At the DFT-PBEsol level, perovskite CaTiO3 with 1 Mg for Ti and 2 Nb for Ti in 8 formula units (lowest arrangement found, stress-free, space group P1, pseudocubic axes a ≤ b ≤ c) (remark: not checked against measurements) shows a lattice constant a of 3.825 Å, a cell length b of 3.838 Å, a c-axis lattice constant of 3.855 Å, a formula-unit volume of 56.58 Å³, an average bond angle at the anions bridging octahedra of 151.9 deg and a maximum deviation from 90° of the angles between lattice vectors of 1.5 deg. According to RPBE, orthorhombic YCoSi2 (Cmcm, orthorhombic) has a lattice constant a of 4.0646 Å, a b-axis length of 16.3521 Å and a c-axis lattice parameter of 4.007 Å. At the DFT (LDA) level, polar orthorhombic (Pca21) Hf0.5Zr0.5O2 with Zn on 6.25% of the cation sites and W on 6.25% of the cation sites (stress-free, one quasi-random Hf14Zr14Zn2W2O64 cell) (remark: not checked against measurements) shows an a of 5.188 Å, a b-axis length of 4.975 Å and a c-axis lattice parameter of 5.003 Å. According to DFT-PBEsol, rutile TiO2 with 2 Sc for Ti and 1 O vacancy in 8 formula units (lowest arrangement found, (101) film clamped to the lattice of SnO2, space group P1, the ideal rutile cell's axes) (remark: not checked against measurements; the film keeps a shear from its dopants' order) has a lattice constant a of 4.756 Å, a cell length b of 4.772 Å and a c-axis lattice constant of 3.021 Å. According to r2SCAN+rVV10, beryllium-doped zinc blende Zn0.67Mg0.33O, 4.17 at.% on the cation sublattice (stress-free, one quasi-random Zn30Mg16Be2O48 cell) (remark: not checked against measurements) has an a of 4.508 Å. At the RPBE level, TiAl (P4/mmm) (L10 structure) shows a lattice constant a of 4.024 Å and a c-axis lattice parameter of 4.104 Å. According to r2SCAN+rVV10, polar orthorhombic (Pca21) Hf0.5Zr0.5O2 with Sc on 12.5% of the cation sites and Mo on 6.25% of the cation sites (stress-free, one quasi-random Hf13Zr13Sc4Mo2O64 cell) (remark: not checked against measurements) has an a of 5.254 Å, a b-axis length of 5.024 Å and a c-axis lattice parameter of 5.053 Å. According to DFT (LDA), layered hexagonal (held flat) Al0.75Sc0.25N with C on 2.08% of the anion sites and O on 2.08% of the anion sites (stress-free, one quasi-random Al36Sc12CN46O cell) (remark: not checked against measurements) has an a of 3.370 Å and a c-axis lattice parameter of 4.224 Å. At the DFT (LDA) level, layered hexagonal (held flat) AlN with Mg on 8.33% of the cation sites and Sn on 8.33% of the cation sites (stress-free, one quasi-random Al40Mg4Sn4N48 cell) (remark: not checked against measurements) shows an a of 3.325 Å and a c-axis lattice parameter of 4.211 Å. At the DFT-PBEsol level, wurtzite ZnS with 41.7% Cd on the cation sublattice (stress-free, one quasi-random Zn28Cd20S48 cell) (remark: not checked against measurements) shows an a of 3.920 Å and a c-axis lattice parameter of 6.417 Å. At the DFT (r2SCAN) level, AlN in the flat-layer P6_3/mmc-type hexagonal structure (planarity imposed), with Li on 12.5% and Si on 25% of cation sites (stress-free, one quasi-random Al30Si12Li6N48 cell) (remark: not checked against measurements) shows an a of 3.292 Å and a c-axis lattice parameter of 4.057 Å. At the r2SCAN+rVV10 level, polar orthorhombic (Pca21) HfO2 with Sr on 3.12% of the cation sites, compensating vacancies on 1.56% of the O sites and uncompensated vacancies on 3.12% of the O sites (stress-free, one quasi-random Hf31SrO61 cell) (remark: not checked against measurements) shows an a of 5.242 Å, a b-axis length of 5.017 Å and a c-axis lattice parameter of 5.052 Å. At the r2SCAN+rVV10 level, layered hexagonal (held flat) GaN with Be on 4.17% of the cation sites and Ti on 4.17% of the cation sites (stress-free, one quasi-random Ga44Be2Ti2N48 cell) (remark: not checked against measurements) shows an a of 3.285 Å and a c-axis lattice parameter of 4.711 Å. At the DFT-PBEsol level, rock-salt ZnO with 4.17% of the cations replaced by Li and 2.08% of the O atoms removed for charge neutrality (stress-free, one quasi-random Zn46Li2O47 cell) (remark: not checked against measurements) shows an a of 4.259 Å. At the r2SCAN+rVV10 level, wz-GaN:Ca,Nb with 8.33% Ca and 4.17% Nb as percentages of all cation sites (stress-free, one quasi-random Ga42Ca4Nb2N48 cell) (remark: not checked against measurements) shows an a of 3.240 Å and a c-axis lattice parameter of 5.221 Å. At the r2SCAN+rVV10 level, anatase-phase TiO2 with 1 Ti replaced by Bi and 1 O replaced by F in a cell of 16 formula units (lowest arrangement found, stress-free, space group P1, the ideal anatase cell's axes a ≤ b) (remark: not checked against measurements; functionals give different space groups) shows a lattice constant a of 3.781 Å, a cell length b of 3.802 Å, a c-axis lattice constant of 9.850 Å, a formula-unit volume of 35.41 Å³ and a maximum deviation from 90° of the angles between lattice vectors of 0.2 deg. According to DFT-PBEsol, layered hexagonal ZnS alloyed with Mg (41.7% of the cation sublattice), flat layers imposed (stress-free, one quasi-random Zn28Mg20S48 cell) (remark: not checked against measurements) has an a of 4.091 Å and a c-axis lattice parameter of 5.469 Å. According to DFT (LDA), perovskite SrTiO3 with 4 Na for Sr and 4 Ta for Ti in 8 formula units (one quasi-random cell, stress-free, space group P1, pseudocubic axes a ≤ b ≤ c) (remark: not checked against measurements) has a lattice constant a of 3.846 Å, a cell length b of 3.868 Å, a c-axis lattice constant of 3.893 Å and a formula-unit volume of 57.90 Å³. According to r2SCAN+rVV10, layered hexagonal Al0.67Sc0.33N alloyed with Y (16.7% of the cation sublattice), flat layers imposed (clamped to the wurtzite phase's (0001) plane at -1% biaxial strain, one quasi-random Al24Sc16Y8N48 cell) (remark: not checked against measurements) has an a of 3.370 Å and a c-axis lattice parameter of 4.666 Å. According to DFT (r2SCAN), hexagonal CoSn (P6/mmm, hexagonal) (CoSn-type structure) has a lattice constant a of 5.246 Å and a c-axis lattice parameter of 4.181 Å. Experimentally, it has a = 5.28, c = 4.26 Å (CoSn type (B35)). At the r2SCAN+rVV10 level, cubic rocksalt (B1) GaN with zinc and tin substituting 16.7% and 16.7% of the cations, respectively (stress-free, one quasi-random Ga32Zn8Sn8N48 cell) (remark: not checked against measurements) shows an a of 4.304 Å. According to DFT (r2SCAN), AlN in the flat-layer P6_3/mmc-type hexagonal structure (planarity imposed), with Mg on 16.7% and Hf on 16.7% of cation sites (clamped to the wurtzite phase's (0001) plane at +1% biaxial strain, one quasi-random Al32Mg8Hf8N48 cell) (remark: not checked against measurements) has an a of 3.272 Å and a c-axis lattice parameter of 4.477 Å. According to hybrid DFT (HSE06), HfO2 (polar orthorhombic, Pca2_1) with Ca on 3.12% of cation sites and O-site vacancies of which 1.56% of O sites are compensating and 3.12% uncompensated (stress-free, one quasi-random Hf31CaO61 cell) (remark: not checked against measurements) has an a of 5.248 Å, a b-axis length of 5.032 Å and a c-axis lattice parameter of 5.068 Å. According to DFT (LDA), layered hexagonal (held flat) GaN with Li on 2.08% of the cation sites and Hf on 4.17% of the cation sites (stress-free, one quasi-random Ga45Hf2LiN48 cell) (remark: not checked against measurements) has an a of 3.297 Å and a c-axis lattice parameter of 4.663 Å.